Computed values

We ran rev-vdW-DF2 on the band of the Si-O stretch of OH bonded to Si (mixed with the bend of OH bonded to Si; motion of the slab's own bonds; the lower in wavenumber of 2 such; 2 modes per cell) at the reacting site before the step O-SiMe3* + SiH(NMe2)3 → O-SiH(NMe2)2* + SiMe3(NMe2) (earlier: SiMe3(NMe2) binds at O-H and loses NMe2 as HNMe2) on Q³ α-cristobalite SiO₂(101) surface (4.9 SiOH nm⁻²) (cell area 1.6 nm²) (remark: not checked against measurements) and found that its surface-normal component of the infrared intensity per cell is 180 km/mol.
When the band of the skeletal bend at N bonded to two C and Hf (mixed with the skeletal bend at Hf bonded to N and six O; the lower in wavenumber of 2 such; one mode per cell) at the reacting site after the step SiMe2(NMe2)2 → SiMe2(NMe2)* + NMe2* on bare m-HfO₂(1̄11) (cell area 1.3 nm²) is calculated with rev-vdW-DF2 (remark: not checked against measurements; the product may have lower forms; less sure, as it couples to atoms that were held), the surface-normal component of the infrared intensity per cell is 7.5 km/mol.
When the band of the umbrella of CH3 bonded to C (2 modes per cell) at the reacting site after the step Ru(dmbd)(CO)3 → Ru(dmbd)(CO)2* + CO (dmbd = 2,3-dimethylbutadiene) on β-Si3N4(0001) with 6.0 NH2 and 6.0 NH per nm² (1.5 nm² cell) is calculated with r2SCAN+rVV10 (remark: not checked against measurements; the product may have lower forms), the surface-normal component of the infrared intensity per cell is 3.5 km/mol.
We ran r2SCAN+rVV10 on the band of the C-H stretch of CH bonded to two C and Ru (5 modes per cell) at the reacting site after the step RuCp2 → Ru(C5H5)* + C5H5* on clean (111) surface of rhodium (cell area 1.0 nm²) (remark: not checked against measurements; the product may have lower forms) and found that its surface-normal component of the infrared intensity per cell is 2.0 km/mol.
When the band of the rock of CH3 bonded to C (mixed with the twist of CH2 bonded to C and two Ru; the 4th highest in wavenumber of 4 such; one mode per cell) at the reacting site after the step ZnEt2 → ZnEt* + Et* on Ru(0001), with a quarter layer of O in hcp hollows (2×2) (cell area 1.0 nm²) is calculated with DFT-PBEsol (remark: not checked against measurements; the product may have lower forms), the surface-normal component of the infrared intensity per cell is 0.0 km/mol.
We ran rev-vdW-DF2 on the band of the antisymmetric Ge-H stretch of GeH2 bonded to two Ge (mixed with the Ge-H stretch of GeH2 bonded to Ge; one mode per cell) at the reacting site after the step Ge2H6(g) → Ge2H5* + H* (at the two atoms of one dimer (bare Ge and bare Ge)) on silicon (001) (clean, 2x1 reconstruction) (cell area 2.4 nm²) (remark: not checked against measurements; the product may have lower forms) and found that its surface-normal component of the infrared intensity per cell is 0.1 km/mol.
We ran rev-vdW-DF2 on the band of the umbrella of CH3 bonded to N (3 modes per cell) at the reacting site after the step Si-H* + Hf(NEtMe)4 → Si-Hf(NEtMe)3* + HNEtMe on hydrogen-terminated Si₀.₅Ge₀.₅(100) (2×1 reconstruction, one hydrogen atom at each end of every dimer) (cell area 1.2 nm²) (remark: not checked against measurements; one random arrangement of the alloy; the product may have lower forms) and found that its surface-normal component of the infrared intensity per cell is 1.1 km/mol.
We ran HSE06-D3(BJ) on the band of the C-H stretch of CH3 bonded to N (the 3rd highest in wavenumber of 6 such; one mode per cell) at the reacting site after the step Hf(NMe2)4 → Hf(NMe2)3* + NMe2* on bare AlN(10-10) (0.9 nm² cell) (remark: not checked against measurements; this method's intensities are noisy here, and weak ones by twofold or more; the product may have lower forms) and found that its surface-normal component of the infrared intensity per cell is 0.2 km/mol.
When the band of the umbrella of CH3 bonded to C (3 modes per cell) at the reacting site before the step O-SiH2(NHtBu)* + H2O → O-SiH2(OH)* + tBuNH2 (earlier: SiH2(NHtBu)2 binds at O-H and loses NHtBu as tBuNH2) on amorphous InGaZnO4 with 6.9 OH per nm² (1.2 nm² cell) is calculated with DFT-PBEsol (remark: not checked against measurements; one small patch, and a learned potential made the glass; rough, from few k-points), the IR band intensity per simulation cell (sum over both field directions parallel to the surface) is 70 km/mol.